DFT results

1. the reaction CCHCHC* + O* → CCHCC* + OH* on Rh(211): RPBE//rev-vdW-DF2 (remark: not checked against measurements) reaction energy (each species adsorbed separately) 0.58 eV
2. surface reaction Al(Me-amd)(CH3)(ads) → Al(Me-amd)(ads) + CH3(ads) on IrAl(110) (Al/Ir termination), Me-amd: N,N'-dimethylacetamidinate: RPBE//rev-vdW-DF2 (remark: this method puts whole depositions too far uphill) reaction energy (each species adsorbed separately) -0.51 eV
3. a-HfO2 (6.7 OH/nm²), reaction [C2H3O2]* + HfCl4 → Cl* + [C2H3O2]HfCl3* at a full inhibitor layer of acetic acid (bound by AcOH + OH* → C2H3O2* + H2O; 6.7 per nm²), less one molecule per cell,, 1.19 nm² cell: ωB97M-V//r2SCAN+rVV10 (remark: not checked against measurements; in the adsorbed product the ligand only bridges to the surface; one patch of a glass that a learned potential made) reaction energy (from the separated reactants to the adsorbed products) -1.79 eV
4. a-Al2O3 (7.2 OH/nm²), reaction Mo(CO)6 → Mo(CO)5* + CO at a full inhibitor layer of butylamine (bound by BuNH2 + OH* → C4H10N* + H2O; 3.6 per nm²), 1.11 nm² cell: rev-vdW-DF2//r2SCAN+rVV10 (remark: not checked against measurements; one patch of a glass that a learned potential made; the separated products may be too high; the slab has a lower form) reaction energy (from the separated reactants to the separated products) 0.94 eV
5. reaction Ru(tmm)(CO)3* → Ru(CH2C(CH)CH2)(CO)3* + H* on Ru(10-15), tmm: trimethylenemethane: optB88-vdW//rev-vdW-DF2 (remark: this method puts whole depositions too far uphill) reaction energy (each species adsorbed separately) -0.62 eV
6. SiCl* → Cl* + Si* on Si-terminated IrSi(011) (b < a < c setting): optB88-vdW//rev-vdW-DF2 (remark: not checked against measurements) reaction energy (each species adsorbed separately) -0.20 eV
7. amorphous Si4O5N2, reaction Si-N + H2O → Si-OH + H-N of one molecule with one Si-N bond, lowest found in a search over such bonds: rev-vdW-DF2 on r2SCAN+rVV10 geometries (remark: the same calculation in r2SCAN+rVV10 missed its lab check on reaction energies; a learned potential made the glass) reaction energy (from the free gas and the empty glass, negative if favourable) -2.07 eV
8. bare W(110), reaction SiMe2(nOct)(NMe2) → SiMe2(nOct)* + NMe2* (SiMe2(nOct)(NMe2) = (dimethylamino)dimethyl(octyl)silane), 1.48 nm² cell: optB88-vdW//r2SCAN+rVV10 (remark: not checked against measurements) reaction energy (from the separated reactants to the adsorbed products, with the surface annealed) -2.91 eV
9. loss of one H atom from adsorbed CHNH2 to the surface, forming CNH2* and H*, on Si-terminated MoSi2(112) in the tetragonal phase: RPBE//rev-vdW-DF2 (remark: not checked against measurements; the surface itself rearranges) reaction energy (each species adsorbed separately) -0.19 eV
10. methylated amorphous SiO2 with 2.8 × 10¹⁴ Si-CH3/cm² and 1.4 × 10¹⁴ OH/cm² (SiOCH model), reaction O-H* + BuCCH → O-(BuCCH·H)* (BuCCH = 1-hexyne), 1.45 nm² cell: ωB97M-V//r2SCAN+rVV10 (remark: not checked against measurements; one patch of a glass that a learned potential made; the slab may have a lower form) reaction energy (from the separated reactants to the adsorbed products) -1.77 eV
11. (0001)-oriented 4H-SiC whose topmost Si atoms each carry one chemisorbed H, reaction Si-H* + RuCp2 → Si-Ru(C5H5)* + CpH (RuCp2 = bis(cyclopentadienyl)ruthenium), 0.98 nm² cell: HSE06-D3(BJ)//r2SCAN+rVV10 (remark: not checked against measurements; on the hexagonally stacked one of this polytype's two terraces) reaction energy (from the separated reactants to the separated products) 1.44 eV
12. bare Co(0001) surface, reaction CoCp2 → C10H9Co* + H* (by C-H scission; CoCp2 = bis(cyclopentadienyl)cobalt) at a full inhibitor layer of aniline (bound by aniline → C6H6N* + ½ H2; 2.0 per nm²), 1.47 nm² cell: optB88-vdW//r2SCAN+rVV10 (remark: not checked against measurements; its electronic state is in doubt; the inhibitors move aside, over an unknown barrier) reaction energy (from the separated reactants to the adsorbed products) -1.37 eV
13. a-TiO2 (4.1 OH/nm²), reaction [C6H6N]* + MoCl5 → Cl* + [C6H6N]MoCl4 at a full inhibitor layer of aniline (bound by aniline + OH* → C6H6N* + H2O; 2.7 per nm²), 1.46 nm² cell: HSE06-D3(BJ)//r2SCAN+rVV10 (remark: not checked against measurements; in the adsorbed product the ligand only bridges to the surface; one patch of a glass that a learned potential made) reaction energy (from the separated reactants to the adsorbed products) -1.71 eV
14. bare (100) face of TiN, reaction MoF6 → MoF6* (between the inhibitors) at a full inhibitor layer of aniline (bound by aniline → C6H6N* + ½ H2; 4.5 per nm²), less one molecule per cell,, 1.78 nm² cell: rev-vdW-DF2//r2SCAN+rVV10 (remark: not checked against measurements) reaction energy (from the separated reactants to the adsorbed products) -3.46 eV
15. the reaction Al(N(CH3)2)F* → AlF* + N(CH3)2* on Al/Ni-terminated NiAl(110): rev-vdW-DF2 (remark: this method puts whole depositions too far uphill) reaction energy (each species adsorbed separately) 0.87 eV
16. CNH* → CN* + H* on Mo(110): optB88-vdW//rev-vdW-DF2 (remark: not checked against measurements) reaction energy (each species adsorbed separately) -0.74 eV